{"formula": "CaSnS2", "sg": "P4/mmm", "xc": "r²SCAN+rVV10", "average volume per atom [Å³/atom]": 23.5}
{"formula": "PSF3", "sg": "Pmn21", "case": "at 1 GPa", "xc": "optPBE-vdW", "average volume per atom [Å³/atom]": 17.3}